Computed values

HSE06+D3 predicts that As5 Bi1 Sb2 Se4 Te8 (#6) (remark: doubtful: the cells may differ in a second way, such as a distortion that only some of them made, so their differences needn't come from the stated change) has a formation energy referenced to the R3m phases of Bi3SbSe2Te4 and As3SbSe2Te4 of 11.12 meV/atom.